Simulation summary

Hf$_{0.5}$Zr$_{0.5}$O$_2$ in the tetragonal P42/nmc structure with La replacing 6.25% of the cations, charge-balanced by vacancies on 1.56% of the O sites, clamped to the polar phase's (001) plane at -1% biaxial strain, in its own lowest orientation, one quasi-random Hf15Zr15La2O63 cell | GGA-PBEsol (remark: not checked against measurements; the tetragonal cell is distorted, and is tetragonal only on average) | mean optical permittivity: 5.31
tetragonal (P42/nmc) HfO2 with Nd on 6.25% of the cation sites and compensating vacancies on 1.56% of the O sites, stress-free, one quasi-random Hf30Nd2O63 cell | HSE06 (remark: not checked against measurements; the tetragonal cell is distorted, and is tetragonal only on average) | mean optical permittivity: 4.41
tetragonal P42/nmc ZrO$_2$ with Ti substituting 6.25% of the cations, clamped to the polar phase's (111) plane at +2% biaxial strain, in its own lowest orientation, one quasi-random Zr30Ti2O64 cell | LDA (remark: not checked against measurements; the tetragonal cell is distorted, and is tetragonal only on average) | mean optical permittivity: 5.60
charge-compensated La/Ce co-doped polar orthorhombic Hf$_{0.5}$Zr$_{0.5}$O$_2$ (Pca2_1) with La on 12.5% and Ce on 6.25% of cation sites and vacancies on 3.12% of O sites, stress-free, one quasi-random Hf13Zr13La4Ce2O62 cell | GGA-PBEsol (remark: not checked against measurements; the polar phase is strongly distorted) | mean optical permittivity: 5.41